reaction MoCp(CO)2(NO)* → MoCp(CO)(NO)* + CO* on Mo(110) precovered with 11.4 O per nm², surface cell area 1.75 nm² by harmonic transition-state theory on RPBE//rev-vdW-DF2 (remark: the layer has a lower arrangement that the search missed; the barrier may be too high, as the path starts above the reactants' lowest state; the layer rearranges into a higher form than its reference, and a lower one may exist) → log10 γ (reaction probability per gas-phase collision with the surface, no blocking by the layer, 300 °C) -19.4
reaction Ru(PhEt)(chd)* → Ru(cyclo[C(CHCH3)CHCHCHCHCH])(chd)* + H* on Ru(0001) precovered with 7.5 O per nm², 1.59 nm² cell, PhEt: ethylbenzene, chd: 1,3-cyclohexadiene by harmonic transition-state theory on RPBE//rev-vdW-DF2 (remark: any barrier to entering the layer is left out; may be too fast, as any rise to the separated fragments isn't counted) → log10 γ (reaction probability per gas-phase collision with the surface, no blocking by the layer, 300 °C) -18.4
cleavage reaction N2H4(a) → 2 NH2(a) on the NH-covered Rh(111) facet (7.9 NH per square nanometre), surface cell area 1.01 nm² by harmonic transition-state theory on optB88-vdW//rev-vdW-DF2 (remark: the same calculation in rev-vdW-DF2 missed its lab check on clean surfaces' barriers; the barrier may be too high, as the path starts above the reactants' lowest state; the layer rearranges into a higher form than its reference, and a lower one may exist; any barrier to entering the layer is left out) → log10 γ (reaction probability per gas-phase collision with the surface, no blocking by the layer, 300 °C) -6.5
reaction Cu(acac)2* → Cu(acac)* + acac* on Al-terminated θ-CuAl2(001) precovered with 1.6 acac per nm², 1.83 nm² cell, acac: acetylacetonate by harmonic transition-state theory on optB88-vdW//rev-vdW-DF2 (remark: the same calculation in rev-vdW-DF2 missed its lab check on clean surfaces' barriers; the barrier may be far too high, as the path may not begin at the reactant's lowest pose; the saddle has no imaginary mode on a rigid slab; the surface itself rearranges; may be too fast, as any rise to the separated fragments isn't counted) → log10 γ (reaction probability per gas-phase collision with the surface, no blocking by the layer, 300 °C) 0.0